Simulation summary

Task: estimate the HSE06 fit to orders result for tetragonal Fe₃O₄ (I4₁/amd, no. 141) (transition: Curie).
Answer: mean-field estimate of the Curie point from J_ij fitted to HSE06 spin-configuration energies 456 K, paramagnetic Curie temperature θ_p by energy-mapping analysis with HSE06 -356 K, magnon band width W_mag (HSE06 fit to spin configurations) 75 meV and spin-wave stiffness D from HSE06 energy mapping 197 meV Å²

Task: estimate the r2SCAN+D4 result for CdSb4Se4 (P-3m1).
Answer: calculated band gap 0.00 eV

Q: What does r2SCAN give for tetragonal NbGe₅ (P4/mmm, no. 123)?
A: The cell volume per atom is 19.0 Å³/atom.

Q: What does AMSET (on r2SCAN's bands) give for MgCdGe2As2P2 (C2) (light: sun, lifetime: 1, gap: HSE06, bands: semilocal)?
A: The electron mobility in the cell is 1838.8 cm²/Vs and the hole mobility in the cell is 241.6 cm²/Vs.

Q: What does r2SCAN give for rhombohedral Mn₂SiC (R3̄m, no. 166)?
A: The net spin moment is 0.00 μB per atom.

Q: What does r2SCAN+rVV10 give for Rb2CuS2 (Immm)?
A: The formation energy from the elements is -0.91 eV per atom.

Task: estimate the r2SCAN result for monoclinic Tl₂MoO₆ (C2/c, no. 15).
Answer: calculated E_g (direct) 0.87 eV

Q: What does r2SCAN give for hexagonal Cd₃CoFeCr₇S₁₆ (P6₃mc, no. 186)?
A: The shear modulus G is 36 GPa and the tensile modulus is 94 GPa.

Task: estimate the r2SCAN result for the (1 1 0) surface plane of tetragonal Mn₃Ir (I4/mmm, no. 139).
Answer: work function φ 4.13 eV

Task: estimate the r2SCAN result for tetragonal CaFeCoAl₂ (I4̄m2, no. 119).
Answer: formation energy from the elements -0.01 eV per atom

Q: What does r2SCAN+U give for monoclinic NiFe₄W₃O₁₆ (C2, no. 5)?
A: The formation energy from the elements is -1.88 eV per atom.

Q: What does PBEsol+DMFT at 600 K with a fixed double counting, paramagnetic give for tetragonal Cr₅Al₂Si (I4/mcm, no. 140) (double counting: fixed, bands: pbesol, kelvin: 600)?
A: The E_g (DMFT, paramagnetic) is 0.0 eV, the DMFT mass enhancement is 3.63, the linear specific-heat coefficient γ (DMFT, per f.u.) is 96.3 mJ/(mol K²), the largest long-lived local moment along one axis in paramagnetic DMFT is 1.90 Bohr magnetons and the max. local √⟨m_z²⟩ (DMFT) is 2.79 Bohr magnetons.

Q: What does PBEsol give for cubic ordered FeGa₀.₂₅Al₀.₇₅ (Im3̄m, no. 229)?
A: The formation energy from the elements is -0.28 eV per atom.

Task: estimate the r2SCAN+rVV10 result for orthorhombic Al₅BiP₄ (Pca2₁, no. 29).
Answer: net spin moment 0.00 μB per atom

Task: estimate the r2SCAN+rVV10 result for orthorhombic PtCuGe₂ (Pnnm, no. 58).
Answer: shear modulus G 49 GPa and tensile modulus 132 GPa

Q: What does r2SCAN+rVV10 give for ScGaSb2 (P3m1)?
A: The density is 5.39 g/cm^3, the formation energy with respect to competing phases is 242 meV/atom, the cohesive energy is 3.64 eV per atom and the D(E_F) is 0.09 per eV per atom.